Computed values

When an O atom (bonded to 2 Si at 1.64 to 1.68 Å and 1 Hf at 2.54 Å; 0.9 Å into the amorphous SiO2 from the SiO2/HfO2 interface nearest the channel's lower face) in a stack of HfO2/SiO2 on Si(001) is calculated with HSE06 hybrid DFT (remark: one small model of the interface), the IAO-derived net atomic charge q(O) in the ground state is -0.89 e.